formula  space group  system  method  remark  result
wurtzite aluminum nitride  P63mc, hexagonal  oxygen–yttrium defect pair (O_N–Y_Al), net charge +1 e  DFT (r2SCAN)  -  average partial charge from Bader analysis of 3 aluminum atoms 2.4 Å away from the defect center 2.40 e; Bader charge of one N atom 2.7 Å from the defect center -2.28 e; q_Bader(N) for one atom 2.8 Å from the defect center (lower of 2 distinct values at this distance) -2.39 e; mean Bader charge on the 2 N atoms in the higher-valued of 2 groups at 2.8 Å from the defect centre -2.26 e; average partial charge from Bader analysis of 2 nitrogen atoms 3.1 Å away from the defect center -2.40 e; average partial charge from Bader analysis of 2 nitrogen atoms 3.2 Å away from the defect center -2.40 e
bare Al(111) surface  -  surface Al atom (bonded to 8 Al, and to F of the adsorbate; 0.3 Å above the adsorbate-free surface's top heavy atom; one of 2 alike) beside the adsorbed product of the step WF6 → WF5* + F*, adsorbed at a surface density of 0.91 × 10¹⁴ per cm²  r2SCAN on r2SCAN+rVV10 geometries  the product may have lower forms  Bader charge on Al in the ground state 0.97 e; final-state Bader charge of Al, including the core-hole charge -0.27 e; range of initial-state Al 2p3/2 core-level shifts among like atoms (max − min) 0.15 eV